Relaxed structures from a DFT study of Ti on Al's site next to Y on Al's site in AlN (P63mc)

They can include metastable forms and reference structures, such as a clean host or a free molecule. Learned potentials proposed many of the starting structures, and made any amorphous part.

A periodic cell (Al148N150TiY, charge +1), relaxed in r2SCAN:
300
Lattice="15.5355 0 0 -7.7677 13.4541 0 0 0 14.9367" pbc="T T T"
Al 0 1.793 0
Al -1.556 4.476 0.001
Al 1.553 4.474 0.002
Al 7.767 4.485 -0.001
Al 10.872 4.485 -0.001
Al -3.118 7.171 0.004
Al -0.003 7.172 0.003
Al 3.115 7.163 0.001
Al 9.319 7.175 -0.001
Al -4.67 9.87 0.001
Al -1.559 9.867 0.003
Al 1.549 9.865 0.015
Al -6.216 12.559 0
Al -3.117 12.564 0.002
Al -0.008 12.571 0.001
Al 6.219 12.561 -0.001
N 0 1.793 1.899
N 3.105 1.794 1.897
N 6.212 1.797 1.898
N 9.321 1.797 1.899
N 12.431 1.796 1.895
N -1.554 4.475 1.896
N 1.553 4.475 1.898
N 4.661 4.482 1.898
N 7.767 4.485 1.9
N 10.873 4.484 1.899
N -3.116 7.171 1.896
N -0.002 7.173 1.918
N 3.116 7.164 1.896
N 6.215 7.175 1.899
N 9.319 7.175 1.899
N -4.67 9.872 1.896
N -1.558 9.867 1.918
N 4.676 9.875 1.895
N 7.77 9.87 1.895
N -6.216 12.56 1.899
N -3.116 12.563 1.898
N -0.006 12.572 1.896
N 3.121 12.568 1.895
N 6.218 12.56 1.9
N 1.551 9.866 1.965
Al 3.145 8.952 2.433
Al 1.556 11.703 2.433
Al 1.553 0.898 2.488
Al 4.657 0.903 2.486
Al 7.764 0.913 2.488
Al 10.879 0.912 2.483
Al 13.984 0.9 2.487
Al -0.002 3.583 2.488
Al 3.11 3.583 2.486
Al 6.215 3.589 2.487
Al 9.32 3.591 2.488
Al 12.425 3.587 2.485
Al -1.572 6.264 2.472
Al 1.562 6.263 2.472
Al 4.672 6.269 2.488
Al 7.769 6.277 2.488
Al 10.868 6.275 2.49
Al -3.13 8.963 2.472
Al -0.025 8.956 2.488
Al 6.228 8.967 2.483
Al 9.318 8.968 2.485
Al -4.666 11.663 2.488
Al -1.563 11.677 2.472
Al 4.671 11.667 2.484
Al 7.771 11.661 2.487
N 3.187 8.936 4.348
N 1.563 11.748 4.348
N 1.554 0.898 4.388
N 4.659 0.907 4.384
N 7.764 0.915 4.39
N 10.88 0.919 4.382
N 13.981 0.9 4.388
N -0.001 3.587 4.39
N 3.114 3.583 4.384
N 6.216 3.59 4.388
N 9.319 3.591 4.389
N 12.42 3.586 4.383
N -1.583 6.254 4.362
N 1.575 6.261 4.364
N 4.674 6.268 4.39
N 7.769 6.277 4.389
N 10.867 6.275 4.391
N -3.144 8.958 4.362
N 6.234 8.964 4.382
N 9.314 8.965 4.383
N -4.663 11.661 4.39
N -1.559 11.689 4.364
N 4.664 11.663 4.389
N 7.769 11.66 4.388
N -0.039 8.948 4.467
Al -0.013 7.068 4.944
Al -1.654 9.911 4.944
Ti 1.621 9.906 4.853
Al 0.001 1.792 4.98
Al 3.105 1.794 4.978
Al 6.207 1.804 4.98
Al 9.322 1.805 4.98
Al 12.434 1.804 4.979
Al -1.565 4.466 4.978
Al 1.561 4.463 4.977
Al 4.665 4.475 4.98
Al 7.768 4.486 4.978
Al 10.872 4.484 4.979
Al 3.122 7.132 4.976
Al -3.117 7.171 4.972
Al 6.224 7.172 4.98
Al 9.318 7.175 4.979
Al -4.684 9.867 4.978
Al 4.723 9.879 4.984
Al 7.778 9.868 4.979
Al -6.216 12.561 4.98
Al -3.123 12.576 4.977
Al -0.03 12.594 4.976
Al 3.148 12.606 4.984
Al 6.227 12.566 4.98
N 1.811 10.016 6.722
N -0.006 6.916 6.796
N -1.782 9.993 6.796
N 0 1.786 6.878
N 3.105 1.793 6.877
N 6.213 1.797 6.881
N 9.32 1.796 6.881
N 12.431 1.794 6.878
N -1.577 4.433 6.877
N 1.575 4.434 6.875
N 4.662 4.484 6.881
N 7.766 4.485 6.878
N 10.871 4.483 6.881
N -3.103 7.179 6.881
N 3.098 7.18 6.877
N 6.214 7.175 6.881
N 9.317 7.174 6.881
N -4.718 9.873 6.877
N 4.722 9.876 6.875
N 7.768 9.87 6.878
N -0.002 12.548 6.877
N -6.222 12.563 6.878
N -3.141 12.602 6.875
N 3.145 12.607 6.875
N 6.223 12.563 6.878
Y 0.004 8.973 7.425
Al 1.553 0.897 7.469
Al 4.65 0.918 7.476
Al 7.765 0.907 7.473
Al 10.885 0.927 7.479
Al 13.984 0.9 7.47
Al -0.002 3.573 7.467
Al 3.119 3.57 7.476
Al 6.217 3.59 7.472
Al 9.316 3.592 7.471
Al 12.413 3.572 7.476
Al -1.583 6.204 7.471
Al 1.569 6.201 7.472
Al 4.667 6.272 7.473
Al 7.768 6.274 7.471
Al 10.869 6.276 7.47
Al -3.187 8.983 7.471
Al 3.208 8.972 7.466
Al 6.244 8.965 7.479
Al 9.3 8.966 7.476
Al -4.676 11.668 7.467
Al -1.613 11.714 7.472
Al 1.606 11.748 7.466
Al 4.681 11.673 7.473
Al 7.77 11.662 7.47
N 1.553 0.898 9.369
N 4.66 0.901 9.374
N 7.767 0.892 9.371
N 10.873 0.898 9.376
N 13.98 0.897 9.37
N -0.001 3.588 9.37
N 3.109 3.587 9.374
N 6.214 3.588 9.37
N 9.318 3.588 9.37
N 12.423 3.585 9.375
N -1.552 6.277 9.375
N 1.548 6.278 9.374
N 4.655 6.282 9.371
N 7.765 6.278 9.37
N 10.875 6.28 9.37
N -3.109 8.973 9.375
N 3.098 8.977 9.36
N 6.213 8.968 9.376
N 9.316 8.967 9.375
N -4.662 11.661 9.37
N -1.558 11.657 9.374
N 1.555 11.65 9.36
N 4.659 11.66 9.371
N 7.766 11.66 9.37
N -0.001 8.97 9.613
Al 0 1.793 9.959
Al 3.105 1.793 9.964
Al 6.213 1.795 9.962
Al 9.319 1.797 9.963
Al 12.429 1.794 9.966
Al -1.557 4.478 9.966
Al 1.554 4.477 9.966
Al 4.66 4.484 9.962
Al 7.766 4.485 9.961
Al 10.871 4.485 9.962
Al -0.004 7.146 10.035
Al -3.108 7.176 9.966
Al 3.102 7.176 9.967
Al 6.214 7.174 9.963
Al 9.319 7.174 9.962
Al -4.669 9.868 9.966
Al -1.582 9.88 10.035
Al 1.574 9.879 10.042
Al 4.665 9.869 9.968
Al 7.767 9.869 9.966
Al -6.216 12.559 9.959
Al -3.115 12.563 9.966
Al -0.004 12.554 9.967
Al 3.111 12.562 9.968
Al 6.217 12.56 9.961
N -0.001 1.793 11.858
N 3.105 1.794 11.861
N 6.214 1.794 11.859
N 9.319 1.795 11.86
N 12.428 1.793 11.861
N -1.557 4.482 11.864
N 1.554 4.483 11.864
N 4.66 4.485 11.859
N 7.766 4.485 11.859
N 10.872 4.485 11.859
N -3.107 7.177 11.868
N -0.002 7.151 11.918
N 3.103 7.181 11.87
N 6.213 7.175 11.86
N 9.319 7.175 11.859
N -4.666 9.867 11.864
N -1.576 9.879 11.918
N 1.576 9.88 11.921
N 4.659 9.865 11.866
N 7.766 9.868 11.861
N -6.216 12.558 11.858
N -3.109 12.56 11.864
N 0.002 12.552 11.87
N 3.104 12.558 11.866
N 6.213 12.558 11.858
Al 1.552 0.897 12.448
Al 4.658 0.901 12.449
Al 7.766 0.901 12.448
Al 10.874 0.902 12.448
Al 13.982 0.898 12.448
Al -0.001 3.585 12.45
Al 3.108 3.585 12.449
Al 6.214 3.589 12.448
Al 9.319 3.59 12.449
Al 12.424 3.586 12.449
Al 4.663 6.277 12.448
Al 7.767 6.277 12.449
Al 10.871 6.277 12.449
Al -0.003 8.969 12.447
Al 6.218 8.968 12.448
Al 9.317 8.968 12.449
Al -4.665 11.662 12.45
Al 4.663 11.663 12.449
Al 7.768 11.662 12.448
Al -1.564 6.268 12.473
Al 1.559 6.268 12.473
Al -3.122 8.967 12.473
Al 3.117 8.968 12.482
Al -1.561 11.672 12.473
Al 1.557 11.671 12.482
N 1.552 0.897 14.347
N 4.66 0.9 14.347
N 7.767 0.902 14.346
N 10.874 0.901 14.347
N 13.982 0.898 14.347
N -0.001 3.586 14.347
N 3.108 3.587 14.347
N 6.214 3.589 14.346
N 9.319 3.589 14.347
N 12.425 3.588 14.347
N 4.664 6.277 14.346
N 7.767 6.278 14.347
N 10.87 6.277 14.346
N 6.216 8.968 14.347
N 9.319 8.968 14.347
N -4.664 11.662 14.347
N 4.663 11.663 14.347
N 7.767 11.661 14.347
N -1.56 6.275 14.368
N 1.557 6.274 14.369
N -3.114 8.968 14.368
N 0.001 8.971 14.368
N 3.11 8.969 14.384
N -1.557 11.667 14.369
N 1.554 11.664 14.384
Al 3.105 1.794 14.935
Al 6.212 1.798 14.934
Al 9.32 1.798 14.935
Al 12.43 1.796 14.933
Al 4.662 4.482 14.934
Al 6.217 7.174 14.935
Al 4.675 9.873 14.934
Al 7.77 9.868 14.933
Al 3.119 12.568 14.934

A periodic cell (Al148N150TiY, net moment 1 μB), relaxed in r2SCAN:
300
Lattice="15.5355 0 0 -7.7677 13.4541 0 0 0 14.9367" pbc="T T T"
Al -0.002 1.792 0.001
Al 3.105 1.793 -0.001
Al 6.212 1.796 -0.001
Al 9.319 1.797 0.001
Al 1.552 4.477 -0.001
Al 4.661 4.483 -0.001
Al 7.767 4.485 0.001
Al 10.873 4.485 -0.001
Al -0.002 7.173 0
Al 6.215 7.174 0.001
Al 9.319 7.175 -0.001
Al -1.558 9.867 0
Al 1.547 9.864 0.035
Al 4.669 9.871 -0.001
Al -6.217 12.558 0.001
Al -3.116 12.562 -0.001
Al 3.114 12.564 -0.001
Al 6.215 12.559 0.003
N -0.002 1.79 1.9
N 3.103 1.792 1.896
N 6.209 1.797 1.896
N 9.318 1.796 1.9
N 12.429 1.794 1.894
N -1.556 4.471 1.89
N 1.552 4.472 1.894
N 4.66 4.48 1.896
N 7.766 4.485 1.9
N 10.872 4.484 1.898
N -3.118 7.17 1.89
N -0.004 7.164 1.904
N 3.115 7.158 1.887
N 6.214 7.173 1.9
N 9.318 7.175 1.898
N -4.675 9.872 1.89
N -1.567 9.87 1.904
N 4.674 9.872 1.893
N 7.768 9.869 1.894
N -6.219 12.558 1.9
N -3.12 12.563 1.894
N -0.012 12.574 1.887
N 3.118 12.568 1.893
N 6.213 12.557 1.903
N 1.546 9.863 1.988
Al 1.551 0.896 2.489
Al 4.656 0.901 2.487
Al 7.761 0.909 2.492
Al 10.877 0.908 2.488
Al 13.98 0.897 2.49
Al -0.003 3.583 2.488
Al 3.108 3.583 2.487
Al 6.213 3.588 2.49
Al 9.319 3.59 2.491
Al 12.424 3.585 2.486
Al -1.571 6.261 2.47
Al 1.562 6.265 2.471
Al 4.667 6.268 2.492
Al 7.768 6.277 2.491
Al 10.868 6.276 2.49
Al -0.044 8.945 2.517
Al 3.148 8.943 2.464
Al -3.132 8.964 2.47
Al 6.223 8.967 2.488
Al 9.316 8.969 2.486
Al -4.667 11.662 2.488
Al -1.562 11.675 2.471
Al 1.55 11.71 2.464
Al 4.661 11.661 2.491
Al 7.766 11.66 2.49
N 1.551 0.896 4.389
N 4.655 0.907 4.384
N 7.753 0.929 4.392
N 10.882 0.927 4.383
N 13.979 0.896 4.39
N -0.003 3.582 4.389
N 3.112 3.58 4.384
N 6.215 3.589 4.389
N 9.319 3.593 4.39
N 12.418 3.582 4.382
N -1.595 6.235 4.356
N 1.574 6.253 4.361
N 4.68 6.251 4.392
N 7.77 6.275 4.39
N 10.865 6.274 4.39
N -0.12 8.901 4.435
N 3.233 8.88 4.351
N -3.166 8.957 4.356
N 6.243 8.962 4.383
N 9.311 8.965 4.382
N -4.668 11.662 4.389
N -1.566 11.692 4.361
N 4.653 11.657 4.395
N 7.764 11.659 4.39
N 1.538 11.815 4.351
Ti 1.632 9.913 4.809
Al -0.025 7.07 4.931
Al -1.658 9.899 4.931
Al -0.002 1.789 4.981
Al 3.103 1.792 4.98
Al 6.203 1.806 4.983
Al 9.319 1.804 4.98
Al 12.431 1.802 4.982
Al -1.567 4.462 4.979
Al 1.558 4.464 4.978
Al 4.665 4.47 4.983
Al 7.767 4.485 4.979
Al 10.872 4.484 4.978
Al 3.127 7.127 4.986
Al -3.115 7.172 4.966
Al 6.221 7.17 4.98
Al 9.318 7.175 4.978
Al -4.688 9.867 4.979
Al 4.711 9.86 4.989
Al 7.776 9.866 4.982
Al -6.22 12.56 4.981
Al -3.123 12.573 4.978
Al -0.033 12.601 4.986
Al 3.126 12.606 4.989
Al 6.215 12.558 4.983
N 0.005 6.891 6.786
N -1.798 10.015 6.786
N 1.852 10.04 6.807
N 0 1.785 6.879
N 3.104 1.793 6.879
N 6.212 1.8 6.885
N 9.32 1.802 6.884
N 12.434 1.8 6.881
N -1.577 4.431 6.877
N 1.579 4.427 6.876
N 4.664 4.481 6.885
N 7.767 4.485 6.88
N 10.872 4.486 6.881
N -3.099 7.181 6.877
N 3.106 7.174 6.889
N 6.219 7.172 6.884
N 9.32 7.174 6.881
N -4.72 9.874 6.877
N 4.744 9.873 6.88
N 7.775 9.869 6.881
N -6.223 12.563 6.879
N -3.145 12.61 6.876
N -0.003 12.558 6.889
N 3.154 12.628 6.88
N 6.223 12.563 6.88
Y 0.029 8.987 7.324
Al 1.552 0.897 7.469
Al 4.65 0.92 7.477
Al 7.766 0.907 7.476
Al 10.887 0.932 7.481
Al 13.982 0.899 7.47
Al 0 3.574 7.465
Al 3.121 3.569 7.477
Al 6.218 3.591 7.475
Al 9.318 3.594 7.471
Al 12.416 3.576 7.477
Al -1.572 6.209 7.464
Al 1.577 6.201 7.469
Al 4.668 6.274 7.476
Al 7.771 6.274 7.471
Al 10.875 6.28 7.467
Al -3.178 8.99 7.464
Al 3.206 8.991 7.472
Al 6.25 8.963 7.481
Al 9.304 8.966 7.477
Al -4.673 11.668 7.465
Al -1.61 11.72 7.469
Al 1.621 11.737 7.472
Al 4.673 11.668 7.468
Al 7.768 11.661 7.47
N 1.554 0.898 9.37
N 4.66 0.903 9.376
N 7.768 0.9 9.375
N 10.876 0.907 9.38
N 13.981 0.899 9.371
N 0 3.587 9.369
N 3.111 3.586 9.376
N 6.216 3.59 9.373
N 9.321 3.591 9.371
N 12.425 3.588 9.377
N -1.551 6.276 9.37
N 1.555 6.274 9.374
N 4.662 6.279 9.375
N 7.77 6.278 9.371
N 10.877 6.281 9.368
N -3.109 8.974 9.37
N 3.119 8.971 9.376
N 6.223 8.967 9.38
N 9.319 8.968 9.377
N -4.662 11.662 9.369
N -1.557 11.665 9.374
N 1.56 11.671 9.376
N 4.661 11.662 9.374
N 7.768 11.66 9.371
N 0.005 8.973 9.554
Al 0 1.794 9.958
Al 3.105 1.794 9.965
Al 6.214 1.797 9.963
Al 9.321 1.799 9.964
Al 12.431 1.797 9.966
Al -1.554 4.482 9.962
Al 1.555 4.479 9.964
Al 4.662 4.484 9.963
Al 7.769 4.486 9.962
Al 10.874 4.488 9.961
Al -3.104 7.179 9.958
Al 0.001 7.162 10.006
Al 3.107 7.177 9.964
Al 6.218 7.174 9.964
Al 9.322 7.175 9.961
Al -4.664 9.869 9.962
Al -1.566 9.876 10.006
Al 1.575 9.88 10.004
Al 4.67 9.869 9.97
Al 7.771 9.869 9.966
Al -6.215 12.559 9.958
Al -3.112 12.563 9.964
Al 0.001 12.558 9.964
Al 3.113 12.566 9.97
Al 6.216 12.559 9.959
N -0.001 1.793 11.858
N 3.105 1.794 11.862
N 6.213 1.796 11.861
N 9.321 1.797 11.861
N 12.43 1.795 11.863
N -1.555 4.483 11.861
N 1.555 4.482 11.862
N 4.661 4.485 11.861
N 7.768 4.486 11.86
N 10.873 4.486 11.859
N -3.106 7.177 11.861
N 0 7.158 11.898
N 3.106 7.179 11.869
N 6.216 7.175 11.861
N 9.321 7.175 11.859
N -4.664 9.868 11.861
N -1.57 9.877 11.898
N 1.574 9.879 11.899
N 4.664 9.867 11.87
N 7.768 9.869 11.863
N -6.216 12.558 11.858
N -3.11 12.561 11.862
N 0.001 12.556 11.869
N 3.108 12.561 11.87
N 6.215 12.558 11.859
Al 1.552 0.897 12.449
Al 4.659 0.9 12.449
Al 7.767 0.9 12.448
Al 13.983 0.897 12.449
Al -0.001 3.586 12.448
Al 3.108 3.586 12.449
Al 6.215 3.589 12.449
Al 12.426 3.588 12.448
Al 4.663 6.278 12.448
Al 10.874 6.279 12.446
Al 0.003 8.972 12.44
Al 9.319 8.969 12.448
Al -4.664 11.662 12.448
Al 7.767 11.662 12.449
Al 10.875 0.902 12.45
Al 9.32 3.59 12.45
Al -1.559 6.273 12.461
Al 1.557 6.271 12.463
Al 7.768 6.278 12.45
Al -3.115 8.969 12.461
Al 3.113 8.971 12.473
Al 6.218 8.968 12.45
Al -1.559 11.669 12.463
Al 1.557 11.666 12.473
Al 4.664 11.663 12.451
N 1.551 0.897 14.347
N 4.659 0.9 14.346
N 7.766 0.903 14.344
N 10.873 0.901 14.348
N 13.981 0.896 14.348
N -0.001 3.584 14.345
N 3.108 3.586 14.346
N 6.214 3.589 14.347
N 9.319 3.589 14.348
N 12.424 3.587 14.345
N 4.664 6.276 14.344
N 7.767 6.278 14.348
N 10.87 6.277 14.344
N 6.215 8.967 14.348
N 9.318 8.968 14.345
N -4.665 11.662 14.345
N 4.663 11.662 14.348
N 7.766 11.661 14.348
N -1.559 6.275 14.357
N 1.555 6.273 14.358
N -3.114 8.968 14.357
N 0.003 8.972 14.362
N 3.105 8.971 14.378
N -1.558 11.666 14.358
N 1.553 11.659 14.378
Al 12.428 1.795 14.935
Al -1.556 4.478 14.933
Al -3.115 7.172 14.934
Al 3.112 7.165 14.934
Al -4.669 9.869 14.933
Al 7.768 9.867 14.934
Al -0.007 12.568 14.934

A periodic cell (Al148N150TiY, charge -1, net moment 2 μB), relaxed in r2SCAN:
300
Lattice="15.5355 0 0 -7.7677 13.4541 0 0 0 14.9367" pbc="T T T"
Al -0.002 1.792 0.002
Al 3.105 1.794 -0.001
Al 6.213 1.795 -0.001
Al 9.319 1.794 0.002
Al 4.66 4.485 -0.001
Al 7.766 4.485 0.003
Al 10.872 4.484 0
Al 6.212 7.175 0.002
Al 9.319 7.175 0
Al 1.546 9.863 0.049
Al -6.217 12.557 0.002
Al 6.212 12.557 0.004
N -0.002 1.79 1.9
N 3.103 1.792 1.896
N 6.209 1.798 1.895
N 9.318 1.794 1.901
N 12.43 1.793 1.893
N -1.558 4.468 1.886
N 1.551 4.473 1.892
N 4.66 4.48 1.895
N 7.765 4.484 1.901
N 10.871 4.483 1.898
N -3.12 7.169 1.886
N -0.009 7.159 1.897
N 3.113 7.155 1.875
N 6.212 7.174 1.901
N 9.316 7.174 1.898
N -4.678 9.872 1.886
N -1.573 9.868 1.897
N 4.676 9.875 1.881
N 7.767 9.869 1.893
N -6.219 12.558 1.9
N -3.119 12.562 1.892
N -0.016 12.575 1.875
N 3.121 12.568 1.881
N 6.213 12.558 1.902
N 1.541 9.86 1.998
Al 1.551 0.897 2.49
Al 4.657 0.9 2.487
Al 7.761 0.903 2.496
Al 10.877 0.9 2.493
Al 13.978 0.896 2.491
Al -0.003 3.584 2.488
Al 3.107 3.585 2.487
Al 6.211 3.587 2.492
Al 9.318 3.586 2.493
Al 12.424 3.582 2.487
Al -1.572 6.259 2.47
Al 1.561 6.272 2.472
Al 4.661 6.271 2.496
Al 7.764 6.278 2.493
Al 10.867 6.275 2.491
Al -0.055 8.938 2.539
Al 3.152 8.939 2.487
Al -3.134 8.964 2.47
Al 6.217 8.971 2.493
Al 9.313 8.97 2.487
Al -4.666 11.661 2.488
Al -1.556 11.672 2.472
Al 1.549 11.716 2.487
Al 4.655 11.658 2.495
Al 7.764 11.659 2.491
N 3.297 8.861 4.337
N 1.554 11.88 4.337
N 1.552 0.897 4.389
N 4.654 0.908 4.384
N 7.746 0.935 4.393
N 10.891 0.936 4.385
N 13.982 0.897 4.391
N -0.002 3.581 4.39
N 3.112 3.578 4.384
N 6.214 3.589 4.39
N 9.317 3.591 4.391
N 12.416 3.579 4.382
N -1.609 6.215 4.352
N 4.682 6.242 4.393
N 1.575 6.254 4.359
N 7.768 6.275 4.391
N 10.862 6.272 4.39
N -0.212 8.848 4.44
N -3.191 8.955 4.352
N 6.255 8.966 4.385
N 9.307 8.965 4.382
N -4.668 11.663 4.39
N -1.565 11.693 4.359
N 4.659 11.66 4.397
N 7.767 11.662 4.391
Ti 1.565 9.874 4.707
Al -0.038 7.047 4.934
Al -1.684 9.899 4.934
Al 0 1.789 4.982
Al 3.104 1.793 4.98
Al 6.204 1.805 4.984
Al 9.32 1.796 4.978
Al 12.432 1.801 4.984
Al -1.572 4.454 4.982
Al 1.561 4.469 4.979
Al 4.664 4.471 4.984
Al 7.765 4.484 4.979
Al 10.871 4.481 4.978
Al 3.132 7.149 4.987
Al -3.114 7.172 4.965
Al 6.214 7.175 4.978
Al 9.316 7.176 4.978
Al -4.697 9.868 4.982
Al 4.704 9.854 4.995
Al 7.774 9.867 4.984
Al -6.219 12.561 4.982
Al -3.118 12.573 4.979
Al -0.011 12.594 4.987
Al 3.117 12.602 4.995
Al 6.212 12.557 4.984
N 0.005 6.856 6.788
N -1.829 10.032 6.788
N 0.001 1.785 6.881
N 3.104 1.793 6.88
N 6.211 1.803 6.887
N 9.32 1.803 6.884
N 12.435 1.801 6.884
N -1.582 4.424 6.88
N 1.584 4.42 6.877
N 4.666 4.479 6.887
N 7.767 4.485 6.881
N 10.872 4.485 6.882
N -3.1 7.181 6.876
N 3.11 7.167 6.893
N 6.221 7.171 6.884
N 9.319 7.174 6.882
N -4.728 9.874 6.88
N 4.753 9.874 6.889
N 7.777 9.87 6.884
N 1.859 10.043 6.852
N -6.223 12.564 6.881
N -3.149 12.617 6.877
N -0.007 12.565 6.893
N 3.159 12.635 6.889
N 6.224 12.564 6.883
Y 0.038 8.992 7.219
Al 1.553 0.898 7.469
Al 4.651 0.922 7.477
Al 7.767 0.905 7.475
Al 10.887 0.931 7.482
Al 13.982 0.897 7.47
Al 0.001 3.576 7.464
Al 3.123 3.568 7.477
Al 6.219 3.591 7.475
Al 9.318 3.593 7.47
Al 12.414 3.573 7.479
Al -1.572 6.206 7.465
Al 1.581 6.2 7.468
Al 4.666 6.276 7.475
Al 7.769 6.274 7.47
Al 10.876 6.28 7.465
Al -3.18 8.992 7.465
Al 3.195 8.997 7.463
Al 6.249 8.964 7.482
Al 9.301 8.966 7.479
Al -4.671 11.668 7.464
Al -1.609 11.724 7.468
Al 1.62 11.725 7.463
Al 4.667 11.665 7.468
Al 7.767 11.661 7.47
N 1.555 0.898 9.371
N 4.659 0.905 9.378
N 7.767 0.905 9.376
N 10.878 0.912 9.383
N 13.982 0.9 9.372
N 0.001 3.587 9.369
N 3.112 3.584 9.378
N 6.217 3.59 9.375
N 9.321 3.593 9.371
N 12.425 3.589 9.379
N -1.555 6.272 9.37
N 1.559 6.27 9.374
N 4.667 6.275 9.376
N 7.771 6.277 9.371
N 10.876 6.28 9.368
N -3.114 8.973 9.37
N 3.133 8.965 9.382
N 6.228 8.966 9.383
N 9.319 8.967 9.379
N -4.662 11.663 9.369
N -1.559 11.67 9.374
N 1.562 11.686 9.382
N 4.664 11.663 9.377
N 7.769 11.661 9.372
N 0.004 8.973 9.503
Al 0 1.794 9.958
Al 3.106 1.794 9.966
Al 6.215 1.797 9.962
Al 9.321 1.799 9.963
Al 12.431 1.797 9.967
Al -1.553 4.483 9.961
Al 1.555 4.481 9.962
Al 4.663 4.485 9.962
Al 7.769 4.486 9.962
Al 10.874 4.488 9.96
Al -3.103 7.179 9.955
Al 0.003 7.174 9.979
Al 3.11 7.179 9.959
Al 6.218 7.174 9.963
Al 9.323 7.175 9.96
Al -4.663 9.869 9.961
Al -1.554 9.871 9.979
Al 1.571 9.877 9.961
Al 4.67 9.867 9.966
Al 7.771 9.869 9.967
Al -6.215 12.559 9.958
Al -3.11 12.562 9.962
Al 0.004 12.559 9.959
Al 3.112 12.567 9.966
Al 6.215 12.559 9.958
N 0 1.793 11.858
N 3.105 1.794 11.863
N 6.213 1.796 11.861
N 9.32 1.798 11.861
N 12.431 1.795 11.864
N -1.555 4.482 11.861
N 1.555 4.48 11.861
N 4.661 4.484 11.861
N 7.768 4.486 11.861
N 10.873 4.486 11.859
N -3.107 7.176 11.859
N 0 7.161 11.881
N 3.107 7.177 11.867
N 6.217 7.174 11.861
N 9.32 7.175 11.859
N -4.664 9.868 11.861
N -1.567 9.875 11.881
N 1.571 9.877 11.874
N 4.666 9.868 11.869
N 7.769 9.869 11.864
N -6.216 12.559 11.858
N -3.111 12.562 11.861
N 0 12.558 11.867
N 3.11 12.563 11.869
N 6.217 12.56 11.858
Al 1.552 0.897 12.449
Al 4.66 0.899 12.449
Al 7.768 0.899 12.446
Al 10.874 0.901 12.448
Al 13.983 0.897 12.449
Al 0 3.586 12.447
Al 3.108 3.587 12.449
Al 6.214 3.589 12.45
Al 12.426 3.588 12.447
Al 4.661 6.279 12.446
Al 10.874 6.279 12.446
Al 0.007 8.975 12.43
Al 6.217 8.969 12.448
Al 9.32 8.969 12.447
Al -4.663 11.662 12.447
Al 4.664 11.663 12.447
Al 7.767 11.663 12.449
Al 9.32 3.589 12.451
Al -1.555 6.276 12.453
Al 1.555 6.274 12.453
Al 7.768 6.278 12.451
Al -3.111 8.971 12.453
Al 3.107 8.975 12.46
Al -1.557 11.665 12.453
Al 1.557 11.659 12.46
N 1.551 0.897 14.347
N 4.659 0.899 14.346
N 7.766 0.903 14.341
N 10.872 0.901 14.344
N 13.982 0.896 14.347
N -0.001 3.584 14.343
N 3.107 3.586 14.346
N 6.214 3.589 14.347
N 9.319 3.588 14.349
N 12.424 3.587 14.344
N -1.559 6.275 14.35
N 1.552 6.273 14.349
N 4.664 6.276 14.341
N 7.766 6.278 14.349
N 10.869 6.276 14.343
N -3.114 8.968 14.35
N 6.216 8.966 14.344
N 9.317 8.967 14.344
N -4.666 11.663 14.343
N -1.56 11.663 14.349
N 4.664 11.663 14.341
N 7.766 11.662 14.347
N 0.003 8.972 14.354
N 3.101 8.973 14.367
N 1.553 11.654 14.367
Al 12.427 1.793 14.935
Al -1.556 4.479 14.931
Al 1.552 4.48 14.935
Al -3.114 7.173 14.931
Al -0.002 7.175 14.935
Al 3.109 7.169 14.929
Al -4.668 9.869 14.931
Al -1.556 9.866 14.935
Al 4.665 9.871 14.932
Al 7.765 9.867 14.935
Al -3.113 12.559 14.935
Al -0.006 12.563 14.929
Al 3.112 12.56 14.932
